DFT results

formula	symmetry	method	remark	result
cubic RuMn3Nb12	No. 221	r2SCAN	-	largest site-resolved magnetic moment 3.02 Bohr magnetons; magnetization 0.05 T; magnitude of the spin polarization at the Fermi level 6 %; min(E_non-FM) − E_FM -64 meV per magnetic atom
trigonal Mn6MgLi7S7Br7	No. 143	r²SCAN+U+rVV10	-	largest site-resolved magnetic moment 4.30 Bohr magnetons; magnetization 0.00 T; min(E_non-FM) − E_FM -59 meV per magnetic atom
monoclinic CrBi2SbS6	No. 14	r²SCAN+rVV10	the magnetic order is undecided	largest site-resolved magnetic moment 2.74 Bohr magnetons; magnetization 0.15 T; min(E_non-FM) − E_FM 0.0 meV per magnetic atom
Fe2In2Th4GeAsO10	P4mm	r2SCAN	-	largest site-resolved magnetic moment 2.81 Bohr magnetons; magnetization 0.00 T; magnitude of the spin polarization at the Fermi level 0.00 %; min(E_non-FM) − E_FM -183.3 meV per magnetic atom
CrNb12O12	Im-3m	r2SCAN	-	largest site-resolved magnetic moment 3.23 Bohr magnetons; magnetization 0.12 T; magnitude of the spin polarization at the Fermi level 26 %; min(E_non-FM) − E_FM 13 meV per magnetic atom
Mg3RuO5	Pmma	r2SCAN	the magnetic order is undecided	largest site-resolved magnetic moment 1.16 Bohr magnetons; magnetization 0.00 T
monoclinic Fe8Zn3CuO16	No. 5	r²SCAN+U	the magnetic order is undecided	largest site-resolved magnetic moment 4.01 Bohr magnetons; magnetization 1.20 T; min(E_non-FM) − E_FM -70 meV per magnetic atom
triclinic GaCu3O3	No. 1	r2SCAN	-	largest site-resolved magnetic moment 0.58 Bohr magnetons; magnetization 0.00 T; magnitude of the spin polarization at the Fermi level 0.00 %